Simulation summary

| Compound | Symmetry | System | experimental value | Method | Remark | Formation energy [eV/atom] |
|---|---|---|---|---|---|---|
| tetragonal SnZnO<sub>2</sub> | P4/nmm | - | - | rev-vdW-DF2 | - | -1.30 |
| hexagonal V<sub>3</sub>AlC<sub>2</sub> | P6<sub>3</sub>/mmc | - | - | r2SCAN+rVV10 | doubtful: it includes the strain energy of another functional's geometry | -0.65 |
| hexagonal TiN | P6<sub>3</sub>/mmc | - | TiN (face-centred cubic, Fm-3m): formation enthalpy -336.6 kJ/mol (298 K) | MACE-MPA-0 (machine-learned potential) | - | -1.74 |
| monoclinic Sn<sub>2</sub>LaTaO<sub>6</sub> | C2/m | - | - | PBE | - | -2.26 |
| hexagonal Ti<sub>3</sub>AlC<sub>2</sub> | P6<sub>3</sub>/mmc | - | - | PBEsol | - | -0.83 |
| trigonal ordered Sn<sub>3.5</sub>Ge<sub>1.5</sub>Pb | P3m1 | - | - | TPSS | doubtful: it includes the strain energy of another functional's geometry | 0.11 |
| tetragonal AgGaTe<sub>2</sub> | I4/mcm | - | AgGaTe2 (I-42d): formation enthalpy -119.6 kJ/mol, or -0.3099 eV/atom (298 K, EMF) | PBEsol | - | 0.03 |
| tetragonal AlB<sub>2</sub>P<sub>2</sub>As | I-4m2 | - | - | r2SCAN+D3(BJ) | doubtful: it includes the strain energy of another functional's geometry | -0.26 |
| monoclinic Si<sub>3</sub>CO<sub>8</sub> | C2 | - | - | RPBE | doubtful: it includes the strain energy of another functional's geometry | -1.97 |
| monoclinic OsIrTe<sub>4</sub> | P2/m | - | - | optB88-vdW | doubtful: it includes the strain energy of another functional's geometry | -0.03 |
| Cd7Sn | P4/mmm | - | - | PBEsol | - | 0.03 |
| tetragonal Cu<sub>6</sub>TaNbTe<sub>8</sub> | P-42m | - | - | PBE+rVV10L | doubtful: it includes the strain energy of another functional's geometry | -0.23 |
| monoclinic InScAl<sub>2</sub>S<sub>6</sub> | Cm | - | - | r2SCAN | - | -1.31 |
| perovskite NaSbO<sub>3</sub> | - | relaxed from Pnma | - | MACE-MPA-0 (machine-learned potential) | - | -1.72 |
| BaAl2HfO6 | R32 | - | - | MS2 | doubtful: it includes the strain energy of another functional's geometry | -3.05 |
| monoclinic Hf<sub>3</sub>Si<sub>4</sub>Ge<sub>7</sub> | Cm | - | - | revTPSS | doubtful: it includes the strain energy of another functional's geometry | -0.08 |
| tetragonal VNbO<sub>4</sub> | P-4m2 | - | - | r2SCAN | doubtful: it includes the strain energy of another functional's geometry | -2.64 |
| cubic Mg<sub>3</sub>Sb | Pm-3m | - | - | LDA | - | -0.20 |
| ZrMoN2 | P-3m1 | - | - | PBEsol | - | -1.05 |
| tetragonal Cs<sub>2</sub>Ge<sub>2</sub>Cl<sub>3</sub>I<sub>3</sub> | P-4m2 | - | - | r2SCAN | doubtful: it includes the strain energy of another functional's geometry | -1.22 |
| orthorhombic ordered Hf<sub>1.5</sub>Zr<sub>0.5</sub>N | Amm2 | - | - | PBE | - | -1.24 |
| hexagonal ScNi<sub>5</sub> | P6/mmm | - | - | PBEsol | - | -0.29 |
| orthorhombic LaPd | Cmcm | - | formation enthalpy -150 kJ/mol, or -0.79 eV/atom (298 K, high temperature calorimetry) | PBE | - | -0.82 |
| monoclinic PbWS<sub>2</sub>Se<sub>2</sub> | Cm | - | - | rVV10 | - | -0.34 |
| NbTiSiGe | Pmm2 | - | - | PBEsol | - | -0.47 |
| Cu2Ga2SSe3 | C2 | - | - | LDA | - | -0.52 |
| MgSnO2 | P42mc | - | - | PBE+D3 | doubtful: it includes the strain energy of another functional's geometry | -1.79 |
| HfZr2N3 | I4/mmm | - | - | r2SCAN | doubtful: it includes the strain energy of another functional's geometry | -1.99 |
| tetragonal Ti<sub>2</sub>Rh<sub>5</sub>Ni<sub>2</sub>Al<sub>5</sub> | P4mm | - | - | rev-vdW-DF2 | doubtful: it includes the strain energy of another functional's geometry | -0.86 |
| orthorhombic InB<sub>2</sub>N<sub>2</sub>P | Imm2 | - | - | LDA | doubtful: it includes the strain energy of another functional's geometry | -0.63 |
| orthorhombic Au<sub>2</sub>PbP<sub>2</sub> | Cmcm | - | - | LDA | doubtful: it includes the strain energy of another functional's geometry | -0.14 |
| tetragonal LaYAl<sub>2</sub>O<sub>6</sub> | P4/mmm | - | - | PBEsol | doubtful: it includes the strain energy of another functional's geometry | -3.38 |